DFT results

With HSE06 hybrid DFT, we obtain for La3SbS2 (Immm) a calculated band gap with spin-orbit coupling of 0.00 eV.

With r2SCAN meta-GGA, we obtain for TaFeB (P-62m) a calculated band gap with spin-orbit coupling of 0.00 eV.

Calculations on LiAcPt2Ge2 (P-3m1) with r2SCAN meta-GGA yield a calculated band gap with spin-orbit coupling of 0.00 eV.

Calculations on Ca3AuGa2 (Cmmm) with r2SCAN meta-GGA yield a calculated band gap with spin-orbit coupling of 0.00 eV.

With r2SCAN meta-GGA, we obtain for ScTiCo2Sb2 (Pmn21) a calculated band gap with spin-orbit coupling of 0.00 eV.

Calculations on Hf4AlSi (I422) with r2SCAN meta-GGA yield a calculated band gap with spin-orbit coupling of 0.00 eV.

With HSE06 hybrid DFT, we obtain for SrIn2Ge2 (P-3m1) a calculated band gap with spin-orbit coupling of 0.00 eV.

Calculations on RuRh2Au (P4/mmm) with r2SCAN meta-GGA yield a calculated band gap with spin-orbit coupling of 0.00 eV.